At the HSE06 on r2SCAN geometries level, an O atom (bonded to 2 Ga and 2 Zn; 3.09 Å from the defect) at an O vacancy holding one H (charge +1; as H on metal; the missing O was bonded to 2 In and 1 Ga; nearest metals In at 2.0 Å, In at 2.4 Å, Ga at 2.4 Å, Ga at 3.2 Å and Zn at 3.5 Å) in amorphous In-Ga-Zn oxide (In:Ga:Zn = 3:1:2) (remark: such values missed their lab check; a learned potential made the glass) shows a nuclear quadrupole coupling constant C_Q of ¹⁷O of -3.28 MHz.
At the B2GP-PLYP-D3(BJ)//ωB97X-D3(BJ) level, the gas-phase dissociative electron attachment e⁻ + Ta(NtBu)F3 → TaF3 + NtBu⁻ (remark: not checked against measurements) shows a 0 K thermochemical threshold energy of 5.91 eV.
At the r2SCAN+rVV10 level, a surface O atom (bonded to H and Si, and to Hf of the adsorbate; level with the adsorbate-free surface's top heavy atom) beside the adsorbed product of the step Hf-O-H* + SiH3(NiPr2) → Hf-O-SiH3* + HNiPr2 (earlier: HfCl4 binds at O-H and loses Cl as HCl, then H2O replaces the grafted group's Cl with OH, releasing HCl (three times)) on SiO2(101) (α-cristobalite, single SiOH: 4.9 nm⁻²) (coverage 0.61 per nm²) (remark: the product may have lower forms) shows an O–H bond length of 0.97 Å, an O–Si bond length of 1.67 Å and a length of the O-Hf bond to the adsorbed species of 2.35 Å.
At the DD-r2SCAN + one-dimensional multiphonon theory with HSE06 coupling level, the N(O) defect in ZnGaInO4 [P2/m] (with its cations ordered, on the O site with 2 Ga + 2 Zn neighbours at a mean 2.03 Å, net spin 1 μB at charge 0 and 0 μB at charge -1) (remark: other routes probably dominate; near or past the s-wave limit, so it only shows fast capture; depends on where the coupling is taken; such values missed their lab check badly, and real capture can be far faster) shows a σ_p (direct multiphonon, 300 K, q = -1) of 5.5e-22 cm².